{"formula": "pristine RuAl(110)", "case": "surface Ru atom (bonded to 6 Al and 4 Ru, and to Si and Cl of the adsorbate; 0.2 Å above the adsorbate-free surface's top heavy atom; one of 2 alike) beside reacted SiMeCl3 (split into CH3Si (on Al and Ru) and 3 × Cl (on Al and Ru)), surface coverage 1.00 nm⁻²", "xc": "r²SCAN ΔSCF on r²SCAN+rVV10 geometries", "remark": "its lab check passed, but had no case like this; its calibration, in a metal, may not carry over; other products may be lower", "core-level Ru 3d5/2 binding energy (from the Fermi level, calibrated to one measured line) [eV]": 279.11}
{"formula": "pristine ruthenium (0001) substrate", "case": "surface Ru atom (bonded to H and 9 Ru, and to C of the adsorbate; level with the adsorbate-free surface's top heavy atom) beside the adsorbed product of the step AlMe3 → AlMe2* + Me*, surface coverage 0.99 nm⁻²", "xc": "PBEsol ΔSCF on r²SCAN+rVV10 geometries", "remark": "its lab check passed, but had no case like this; the product may have lower forms", "core-level Ru 3d5/2 binding energy (from the Fermi level, calibrated to one measured line) [eV]": 279.83, "core-level Ru 3d5/2 binding-energy shift (relative to the substrate's own line) [eV]": -0.17}